Calculated properties

With PBEsol, we obtain for Mg3Al2O6 [R3m] (-1.6% biaxial strain in the (0001) plane) an energy difference ΔE with respect to the unstrained lattice of 5.744 meV atom⁻¹ and an average in-plane stress (σxx + σyy)/2 (tensile > 0) of -5.473 GPa.

With PBE, we obtain for vacancy-ordered double perovskite cesium hexachloroplumbate(IV) (+2.25% uniaxial strain along [111]) an energy difference ΔE with respect to the unstrained lattice of 0.472 meV atom⁻¹ and a uniaxial stress (+ tensile, − compressive) of 0.258 GPa.

Calculations on ordered Sn0.5Si0.5O2 [C2] (-1% uniaxial strain along [001]) with PBE yield an energy difference ΔE with respect to the unstrained lattice of 0.275 meV atom⁻¹ and a uniaxial stress (+ tensile, − compressive) of -0.305 GPa.

With MACE-MPA-0 (machine-learned potential), we obtain for ZrTi3CrN5 [I4mm] (remark: without LO-TO splitting) a maximum zone-center phonon frequency (no LO-TO splitting) of 533 1/cm.